Simulation summary

compound & space group & functional & remark & formation energy from the elements [eV/atom] \\
\hline
cubic LiCdIrH$_{6}$ & #216 & revTPSS & - & -0.13 \\
Ag2ZnSiS2Se2 & C2 & DFT-PBEsol & - & -0.40 \\
monoclinic HfSn$_{2}$S$_{4}$Se$_{2}$ & #8 & r2SCAN+rVV10+SOC & - & -0.90 \\
orthorhombic TiMoZnAl & #47 & SevenNet-0 (machine-learned potential) & - & -0.34 \\
Zr3Se5Te & P3m1 & r2SCAN+D3(BJ) & - & -1.49 \\
orthorhombic Ta$_{4}$Pd$_{5}$Pt & #65 & hybrid DFT (HSE06) & - & -0.48 \\
RbKBr2 & R-3m & DFT (LDA) & - & -1.99 \\
Ag2GaBTe3Se & P1 & DFT-PBEsol & - & -0.06 \\
SrLa2S2H4 & I4/mmm & r2SCAN+D3(BJ)-ATM & - & -1.47 \\
orthorhombic Ga$_{3}$AlNAs$_{3}$ & #25 & rev-vdW-DF2 & - & -0.22 \\
monoclinic YScAlN$_{3}$ & #12 & hybrid DFT (HSE06) & - & -1.56 \\
rhombohedral MgY$_{2}$SiO$_{6}$ & #148 & rev-vdW-DF2 & doubtful: it includes the strain energy of another functional's geometry & -3.40 \\
tetragonal Nb$_{2}$As & #139 & rev-vdW-DF2 & doubtful: it includes the strain energy of another functional's geometry & -0.40 \\
AlB3Sb4 & Cm & PET-OMat-S (machine-learned potential) & - & 0.38 \\
tetragonal Ta$_{8}$Al & #139 & PET-OMAD-S (machine-learned potential) & - & -0.03 \\
rhombohedral AgAlTe$_{2}$ & #166 & DFT-PBEsol & - & -0.14 \\